| formula | symmetry | system | method | remark | mean clamped-ion dielectric constant | mean long-wavelength refractive index |
|---|---|---|---|---|---|---|
| InAl2N3 | P3m1 | +2.25% isotropic strain within the (10-10) plane | r2SCAN+D4 | doubtful | 5.284 | 2.299 |